- amorphous InGaZnO₄ generated with a cooling rate of 3 K/ps, O atom (bonded to 1 In, 1 Ga and 2 Zn; 3.85 Å from the defect) at interstitial H (charge -1; as H on metal; nearest metals Zn at 1.7 Å, Zn at 1.9 Å, In at 2.2 Å, Ga at 2.7 Å and Ga at 3.1 Å): LAK on r2SCAN geometries (remark: such values missed their lab check; a learned potential made the glass; usually not the lowest form at this charge; includes a lasting rearrangement of the glass) ¹⁷O C_Q 2.44 MHz